Simulation summary

| Formula | Symmetry | Functional | Remark | Calculated energy band gap [eV] | observed |
|---|---|---|---|---|---|
| monoclinic C2H4O6P2Sn2 | P21/c | HSE | - | 4.7 | - |
| tetragonal FePt9In2 | P4/mmm | HSE | - | 0.0 | - |
| tetragonal Hg4CdF12 | I4/mmm | HSE | - | 0.0 | - |
| tetragonal Rh2FeGe | P4/mmm | HSE | - | 0.0 | - |
| C12H6N4 | P-1 | HSE | - | 3.5 | - |
| NaZn2GaSe4 | I-42m | HSE | - | 2.4 | - |
| orthorhombic SrNp2F11 | Ibam | HSE | - | 0.3 | - |
| monoclinic LaTaON2 | P21/c | HSE | - | 2.3 | LaTaON2 (perovskite): optical gap = 2.0 eV (powder, from absorption onset wavelength, diffuse reflectance) |
| trigonal Cs2OsF6 | P-3m1 | r²SCAN | - | 0.8 | - |
| monoclinic C32H24N2O8Rh2 | C2/m | HSE | - | 2.9 | - |
| C23H27BrO4 | P1 | HSE | - | 3.8 | - |
| rhombohedral TlTbIn2Cl6 | R3 | HSE | 4f levels left out | 3.8 | - |